Calculated properties

We ran PET-MAD-S 1.6 (machine-learned potential) on Pb5CdSe3Te3 (space group P3m1) (remark: without LO-TO splitting) and found that its highest zone-center phonon frequency is 144 cm-1.

We ran PBEsol on the rubidium barium tantalum oxide RbBa2TaO5 (space group Immm) (under biaxial strain of +0.8% in the (010) plane) (remark: without LO-TO splitting) and found that its highest zone-center phonon frequency is 667 cm-1.

We ran HSE06 on InGa3P2As2 (space group R3m) (remark: without LO-TO splitting) and found that its highest zone-center phonon frequency is 369 cm-1.

We ran r2SCAN on the cesium lutetium oxide CsLuO2 (space group P63/mmc) (remark: without LO-TO splitting) and found that its highest zone-center phonon frequency is 484 cm-1.

When Y2AgAuTe (space group P-6m2) (at 1.5 GPa) is calculated with HSE06 (remark: without LO-TO splitting), the highest zone-center phonon frequency is 198 cm-1.

When the cesium lithium cadmium fluoride Cs2LiCdF6 (space group I4/mmm) is calculated with PBEsol (remark: without LO-TO splitting), the highest zone-center phonon frequency is 338 cm-1.

We ran PBEsol on ZrTi2AlB (space group P4/mmm) (remark: without LO-TO splitting) and found that its highest zone-center phonon frequency is 686 cm-1.

We ran PET-MAD-S 1.6 (machine-learned potential) on AgCuZnSiSe4 (space group I-4) (+1% biaxial strain parallel to (100), zero out-of-plane strain) (remark: without LO-TO splitting) and found that its highest zone-center phonon frequency is 384 cm-1.

We ran rVV10 on In2GeSb2Te7 (space group P-3m1) (remark: without LO-TO splitting) and found that its highest zone-center phonon frequency is 158 cm-1.

We ran r2SCAN on the Sr-Pt-Zn compound SrPt2Zn3 (space group P6/mmm) ([11-20]–[1-100] shear strain: +3.38%) (remark: without LO-TO splitting) and found that its highest zone-center phonon frequency is 220 cm-1.

When the Ba-Sr-Zn compound BaSr2Zn (space group I4/mmm) is calculated with PET-OMat-S (machine-learned potential) (remark: without LO-TO splitting), the highest zone-center phonon frequency is 102 cm-1.

We ran r2SCAN on Na2HPS4 (space group P1) (remark: without LO-TO splitting) and found that its highest zone-center phonon frequency is 2493 cm-1.

When the Ru-Au compound RuAu3 (space group Pm-3m) (in the unit cell of RuPt3) is calculated with LDA (remark: without LO-TO splitting), the highest zone-center phonon frequency is 231 cm-1.

When BiInO3 (space group Pna21) (+1.5% biaxial strain in the (010) plane) is calculated with PET-OMat-S (machine-learned potential) (remark: without LO-TO splitting), the highest zone-center phonon frequency is 541 cm-1.

We ran PET-MAD-S 1.6 (machine-learned potential) on the Pd-Al compound Pd8Al (space group I4/mmm) (remark: without LO-TO splitting) and found that its highest zone-center phonon frequency is 229 cm-1.

We ran r2SCAN on the strontium selenide SrSe4 (space group C2/c) (remark: without LO-TO splitting) and found that its highest zone-center phonon frequency is 235 cm-1.

We ran r2SCAN on Al5P3Bi2 (space group R3m) (remark: without LO-TO splitting) and found that its highest zone-center phonon frequency is 433 cm-1.

When Y3Au3Ag3Al2Ga (space group Imm2) (uniaxial strain ε = +2.4% along [001]) is calculated with PET-MAD-S 1.6 (machine-learned potential) (remark: without LO-TO splitting), the highest zone-center phonon frequency is 213 cm-1.

In the lab, unstrained BiFeO3 (R3c) shows a highest zone-centre phonon of 598.84 cm⁻¹ (E mode, highest Raman-active mode). We ran HSE06 on rhombohedral BFO (+2% biaxial strain parallel to (10-10), zero out-of-plane strain) (remark: without LO-TO splitting) and found that its highest zone-center phonon frequency is 662 cm-1.

We ran HSE06 on NaAgCdSiTe4 (space group I-4) (in the unit cell of NaAgZnSiTe4) (remark: without LO-TO splitting) and found that its highest zone-center phonon frequency is 376 cm-1.

When In4P3As (space group P-43m) is calculated with r2SCAN (remark: without LO-TO splitting), the highest zone-center phonon frequency is 315 cm-1.

When SrCaLaTaO6 (space group Cm) is calculated with HSE06 (remark: without LO-TO splitting), the highest zone-center phonon frequency is 786 cm-1.

We ran PBEsol on the mercury indium aluminum bromide Hg2InAlBr4 (space group Cm) (remark: without LO-TO splitting) and found that its highest zone-center phonon frequency is 396 cm-1.

When the Mg-Ir-Ga compound MgIr2Ga (space group P4/mmm) (under biaxial strain of +0.75% in the (100) plane) is calculated with PET-OMAD-S (machine-learned potential) (remark: without LO-TO splitting), the highest zone-center phonon frequency is 356 cm-1.

When AgCuMgSnTe4 (space group I-4) is calculated with MACE-MPA-0 (machine-learned potential) (remark: without LO-TO splitting), the highest zone-center phonon frequency is 225 cm-1.

We ran HSE06 on the potassium gallium indium oxide K2GaInO4 (space group P2/m) (remark: without LO-TO splitting) and found that its highest zone-center phonon frequency is 551 cm-1.

We ran r2SCAN on the Ta-Cu compound Ta3Cu2 (space group I4/mmm) (remark: without LO-TO splitting) and found that its highest zone-center phonon frequency is 203 cm-1.

When Cu2TlAlSeS3 (space group P1) is calculated with PET-OMAD-S+D3(BJ) (machine-learned potential) (remark: without LO-TO splitting), the highest zone-center phonon frequency is 425 cm-1.

When the Sc-Ru-Ni-Sn compound ScRuNiSn (space group F-43m) is calculated with PBEsol (remark: without LO-TO splitting), the highest zone-center phonon frequency is 246 cm-1.

When LaAu2GeSi (space group I4mm) is calculated with HSE06 (remark: without LO-TO splitting), the highest zone-center phonon frequency is 359 cm-1.

We ran HSE06 on kesterite-type CZGS (under biaxial strain of +1% in the (100) plane) (remark: without LO-TO splitting) and found that its highest zone-center phonon frequency is 379 cm-1.

When the Zr-Ru-In compound Zr2RuIn (space group P4/mmm) (at a pressure of 16 GPa) is calculated with r2SCAN (remark: without LO-TO splitting), the highest zone-center phonon frequency is 235 cm-1.